[DFT-PBEsol] SnHf₈ (I4/mmm), (101) surface, d_slab = 7.8 Å: E_surf = 2.1 J/m²
[PET-OMAD-S (machine-learned potential)] β-Cu₄Ti, (001) surface, d_slab = 12.8 Å: E_surf = 2.1 J/m²
[DFT-r2SCAN] Rh₂HfY₂ (P4/mbm), (100) surface, d_slab = 6.9 Å: E_surf = 1.9 J/m²
[MS0] Rh₈Ru (I4/mmm), (100) surface, d_slab = 16.0 Å (remark: doubtful: it includes the strain energy of another functional's geometry): E_surf = 2.8 J/m²
[DFT-PBEsol] Ti₂HfN₂ (Immm), (100) surface, d_slab = 6.2 Å: E_surf = 3.1 J/m²
[BLYP] ordered Cd₀.₅Hg₀.₅Te (I4̄2d), (110) surface, d_slab = 11.5 Å (remark: doubtful: it includes the strain energy of another functional's geometry): E_surf = 0.1 J/m²
[DFT (LDA)] AlNi₃Ta₂ (P6₃/mmc), (101̄0) surface, d_slab = 12.6 Å (remark: doubtful: it includes the strain energy of another functional's geometry): E_surf = 3.3 J/m²
[DFT-PBEsol] AsTe₂ (P3̄m1), (101̄0) surface, d_slab = 14.3 Å: E_surf = 0.3 J/m²